DFT results

[HSE] monoclinic LiTiCl4 in No. 10: largest absolute integrated magnetization in any Ti atomic sphere = 0.80 μ_B
[r²SCAN] trigonal NaTaTeO6 in No. 163: Vzz at the Na nucleus = 0.007 ×10²¹ V/m², EFG asymmetry parameter η at the Na site = 0.00, magnitude of the Na quadrupole coupling constant = 0.017 MHz, highest NQR transition frequency for Na = 0.009 MHz, Vzz at the Ta nucleus = 18.0 ×10²¹ V/m², EFG asymmetry parameter η at the Ta site = 0.00
[r²SCAN] monoclinic SrCuIn in No. 12: plasma energy = 4.02 eV, square root of the mean-square Fermi velocity = 5.37 ×10⁵ m/s, interconnect figure of merit ρλ = 18.1 ×10⁻¹⁶ Ω m², lowest plasma frequency ωp = 2.83 eV, maximum plasma frequency = 4.74 eV, ρλ product along the best axis = 12.8 ×10⁻¹⁶ Ω m²
[r²SCAN] hexagonal Ti2Sn in No. 194: CIELAB lightness L* = 77, color coordinate a* = -1, CIE b* = 6, C* = 6
[r2SCAN+U+rVV10] trigonal Rb3LiMn2Br8 in No. 164: energy above the convex hull = 56 meV atom⁻¹, volumetric mass density = 3.60 g/cc
[r²SCAN] Zr4AgAu3 in P4mm: Zr 4d orbital occupancy per atom = 3.1, occupied Zr 4d band centre relative to EF = -1.82 eV, Ag 4d orbital occupancy per atom = 9.7, occupied Ag 4d band centre relative to EF = -5.37 eV, Au 5d orbital occupancy per atom = 9.6, occupied Au 5d band centre relative to EF = -5.15 eV
[r²SCAN] Nb2Pd2Pt in Immm: Nb 4d orbital occupancy per atom = 4.2, occupied Nb 4d band centre relative to EF = -2.58 eV, Pd 4d orbital occupancy per atom = 9.2, occupied Pd 4d band centre relative to EF = -3.53 eV, Pt 5d orbital occupancy per atom = 8.8, occupied Pt 5d band centre relative to EF = -4.06 eV
[r²SCAN] monoclinic Cs2Ti5O11 in No. 12: shear modulus = 23.7 GPa, tensile modulus = 61.8 GPa, transverse contraction ratio = 0.30, volumetric mass density = 4.00 g/cc, bulk modulus = 40.6 GPa, elastic anisotropy index Aᵁ = 7.9
[r²SCAN] hexagonal LaNi6Ga4 in No. 187: Ga 4s orbital occupancy per atom = 1.2, occupied Ga 4s band centre relative to EF = -6.99 eV, Ga 4p orbital occupancy per atom = 2.4, occupied Ga 4p band centre relative to EF = -3.56 eV
[r²SCAN] Ca2CoB10 in Pbam: ΔEf = -0.4 eV atom⁻¹
[r²SCAN] CaMg11Al in C2/m: CIELAB lightness L* = 93, color coordinate a* = 0.00, CIE b* = 0.00, C* = 0.00
[r2SCAN+rVV10] triclinic C7H6N6O2 in No. 2: ∂Eg/∂p = -87.5 meV/GPa, calculated bandgap volume deformation potential αV = 1.36 eV, calculated rate of change of the minimum vertical gap with the natural logarithm of volume = 1.40 eV, bulk modulus = 15.5 GPa
[r2SCAN+U+rVV10] hexagonal NiIBr in No. 186: Ni–Br nearest-neighbor distance = 2.61 Å, Ni–I nearest-neighbor distance = 2.71 Å
[r2SCAN with spin–orbit coupling] trigonal Cs3RbCr2O8 in No. 164: valence-band spin splitting Δv = 0.00 meV, spin-splitting parameter α of the valence band = 0.00 eV Å, spin-orbit-induced spin splitting in the conduction band = 0.00 meV, conduction-band spin-splitting coefficient α = 0.00 eV Å
[r²SCAN] cubic Zr2TiV in No. 225: volume = 20 Å³ per atom
[r²SCAN] orthorhombic K2VO2F3 in No. 62: ∂Eg/∂p = 0.5 meV/GPa, calculated bandgap volume deformation potential αV = -0.02 eV, calculated rate of change of the minimum vertical gap with the natural logarithm of volume = -0.02 eV, bulk modulus = 39.0 GPa
[r²SCAN] tetragonal TaAgZn2 in No. 123: hyperbolic spectral bandwidth Δ(ħω) = 0.00 eV, avg. Im ε_inter for λ from 800 to 2500 nm = 30
[r²SCAN] rhombohedral Sr2CaPt7B2 in No. 166: plasma energy = 3.08 eV, square root of the mean-square Fermi velocity = 5.92 ×10⁵ m/s, interconnect figure of merit ρλ = 32.9 ×10⁻¹⁶ Ω m², lowest plasma frequency ωp = 2.39 eV, maximum plasma frequency = 4.13 eV, ρλ product along the best axis = 20.0 ×10⁻¹⁶ Ω m²
[r²SCAN] monoclinic BaPd3Sb2 in No. 12: Vzz at the Ba nucleus = -5.37 ×10²¹ V/m², EFG asymmetry parameter η at the Ba site = 0.08, magnitude of the Ba quadrupole coupling constant = 30.7 MHz, highest NQR transition frequency for Ba = 15.3 MHz
[r²SCAN] hexagonal Mg3Zn4 in No. 176: imaginary dielectric function ε2 (interband only) at 0.5 eV = 156, imaginary dielectric function ε2 (interband only) at 0.75 eV = 118, imaginary dielectric function ε2 (interband only) at 1 eV = 80, imaginary dielectric function ε2 (interband only) at 1.25 eV = 72, imaginary dielectric function ε2 (interband only) at 1.5 eV = 53, imaginary dielectric function ε2 (interband only) at 2 eV = 22
[r²SCAN] tetragonal EuYPb6 in No. 123: Pb 6s orbital occupancy per atom = 1.7, occupied Pb 6s band centre relative to EF = -8.58 eV, Pb 6p orbital occupancy per atom = 2.4, occupied Pb 6p band centre relative to EF = -2.62 eV
[r2SCAN shifted to the HSE06 gap] orthorhombic SrCu2O3 in No. 65: calculated excess of the optical onset over the energy gap = 0.35 eV, energy at which direct absorption first reaches 10 per micrometre = 3.62 eV, α_dir(589 nm) = 0.00 per μm, η_max of an ideal 0.5 μm thick solar cell (direct transitions only) = 1.0 %
[r²SCAN] tetragonal Zr9S2 in No. 141: Zr 4d partial density of states at the Fermi level per eV per Zr atom = 0.93, S 3p partial density of states at the Fermi level per eV per S atom = 0.071
[r²SCAN] triclinic TlHSeO3 in No. 2: Se 4p orbital occupancy per atom = 2.2, occupied Se 4p band center relative to the valence band maximum = -5.02 eV, O 2p orbital occupancy per atom = 4.9, occupied O 2p band center relative to the valence band maximum = -3.07 eV